We ran HSE06-D3(BJ)//r²SCAN+rVV10 on a neutral Ge atom on Si's site in Si(001) surface with a 2×1 surface unit cell and Cl termination (2.36 nm² cell) (remark: r2SCAN+rVV10 missed its lab check) and found that its segregation energy from the ninth atomic layer to the sixth atomic layer (negative if favourable) is 0.00 eV.